Calculated properties

| Formula | Symmetry | Theory | Remark | Bulk elastic modulus [GPa] |
|---|---|---|---|---|
| 2H-Si0.5Ge0.5 | - | PBE | - | 75 |
| ordered Sn0.5Ge0.5Si2N4 | Pm | GFN1-xTB (tight binding) | - | 137 |
| ordered W0.75Mo0.25S2 | P-6m2 | GFN1-xTB (tight binding) | doubtful: it relaxed to a cell whose proportions differ from the given one's by over 8% | 61 |
| ordered In0.5Ga0.5Te | P-6m2 | PBE+D3(BJ) | - | 25 |